formula & symmetry & case & method & result \\
\hline
alpha-Al2O3 & R-3c & Cl on O's site next to Ge on Al's site, charge -2 & r²SCAN & Bader effective charge of an individual Al atom at a distance of 3.2 Å from the defect center 2.50 e; Bader effective charge of an individual Al atom at a distance of 3.6 Å from the defect center 2.41 e; avg. Bader charge (2 O sites, 3.6 Å from defect center) -1.67 e; Bader effective charge of an individual O atom at a distance of 3.8 Å from the defect center -1.68 e; Bader effective charge of an individual O atom at a distance of 4.1 Å from the defect center -1.69 e; Bader effective charge of an individual O atom at a distance of 5.0 Å from the defect center -1.67 e \\
wurtzite AlN & P63mc & Ge on Al's site next to a vacancy of N, charge -2, atom: Al with 3 N at 1.88 to 1.91 Å and 1 Ge at 2.36 Å, 2.4 Å from the defect & r²SCAN & ground-state Bader charge of Al 2.30 e; change in Al Bader charge relative to the perfect crystal -0.11 e \\